| Crystal | Symmetry | System | Theory | Remark | Result |
|---|---|---|---|---|---|
| Ni-Cu compound Ni<sub>7</sub>Cu<sub>2</sub> | P-62m | (10-10) surface plane, 11.7 Å film | HSE06 hybrid DFT | - | DOS within ~0.2 eV of E<sub>F</sub> 0.323 states/eV per atom; spin polarisation near the Fermi level -28.98 %; largest on-site spin moment 0.991 μB |
| yttrium platinum germanide (YPt<sub>2</sub>Ge) | Pnma | (001) surface plane, 8.3 Å film | HSE06 hybrid DFT | doubtful | DOS within ~0.2 eV of E<sub>F</sub> 0.320 states/eV per atom |
| Ta-W-Mo compound Ta<sub>3</sub>WMo<sub>2</sub> | P4/mmm | (101) surface plane, 9.1 Å film | HISS | - | DOS within ~0.2 eV of E<sub>F</sub> 0.609 states/eV per atom |
| yttrium iridium silicide (Y<sub>2</sub>IrSi) | Amm2 | (010) surface plane, 4.1 Å film | optB88-vdW | - | DOS within ~0.2 eV of E<sub>F</sub> 0.885 states/eV per atom |
| Sr-Au-In compound Sr<sub>2</sub>AuIn<sub>3</sub> | Cm | - | GGA-PBEsol | - | DOS within ~0.2 eV of E<sub>F</sub> 0.488 states/eV per atom; polycrystalline shear modulus in the Voigt-Reuss-Hill approximation 24.00 GPa; VRH Young's modulus 61.61 GPa; Poisson's ratio (Hill) 0.283; longitudinal sound velocity v<sub>l</sub> (polycrystalline) 3.299 km s⁻¹; shear sound speed (polycrystalline) 1.814 km s⁻¹ |
| W-Pt-Zn compound WPt<sub>5</sub>Zn<sub>4</sub> | P4/mmm | - | HSE06 hybrid DFT | - | DOS within ~0.2 eV of E<sub>F</sub> 0.255 states/eV per atom |
| ordered IrIn<sub>0.2</sub>Ga<sub>0.8</sub> (110) surface | P4/mmm | 8.5 Å film | r2SCAN+D3(BJ) | - | DOS within ~0.2 eV of E<sub>F</sub> 0.422 states/eV per atom |
| SmRh2Ge2 | I4/mmm | (100) surface, 4.1 Å film | HISS | - | DOS within ~0.2 eV of E<sub>F</sub> 0.460 states/eV per atom; spin polarisation near the Fermi level 7.83 %; largest on-site spin moment 5.879 μB |
| Ti-Co compound Ti<sub>2</sub>Co | I4/mmm | (110) surface plane, 10.4 Å film | GGA-PBEsol | - | DOS within ~0.2 eV of E<sub>F</sub> 1.141 states/eV per atom; spin polarisation near the Fermi level 1.22 %; largest on-site spin moment 0.111 μB |
| niobium fluoride (NbF<sub>4</sub>) | I4/mmm | - | DFT-LDA | doubtful: the average over energy may be far from the value at the Fermi level itself, and can even change the other way | DOS within ~0.2 eV of E<sub>F</sub> 0.669 states/eV per atom |
| Zr<sub>4</sub>C<sub>2</sub>TeSe (11-20) surface | P-6m2 | 8.7 Å film | r2SCAN+SOC | - | DOS within ~0.2 eV of E<sub>F</sub> 0.548 states/eV per atom |
| MnAu2Sn6 | Immm | (001) surface, 7.1 Å film | optB86b-vdW | - | DOS within ~0.2 eV of E<sub>F</sub> 0.716 states/eV per atom; spin polarisation near the Fermi level -28.13 %; largest on-site spin moment 2.435 μB |
| scandium antimonide (Sc<sub>2</sub>Sb) | P4/nmm | (101) surface plane, 11.0 Å film | GGA-PBEsol | - | DOS within ~0.2 eV of E<sub>F</sub> 1.468 states/eV per atom |
| K2IrCl2Br4 | C2/m | (001) surface, 11.7 Å film | r2SCAN meta-GGA | - | DOS within ~0.2 eV of E<sub>F</sub> 0.439 states/eV per atom; spin polarisation near the Fermi level -90.60 %; largest on-site spin moment 0.581 μB |
| La-Pd-Al compound La<sub>2</sub>Pd<sub>6</sub>Al | - | (10-10)-oriented film, about 10 Å thick (on the ordered crystal's own axes), with Lu for the outermost La | HSE06 hybrid DFT | - | DOS within ~0.2 eV of E<sub>F</sub> 0.287 states/eV per atom |
| Ta3Mo3C4 | P4mm | (110) surface, 8.8 Å film | SG4 | - | DOS within ~0.2 eV of E<sub>F</sub> 0.490 states/eV per atom |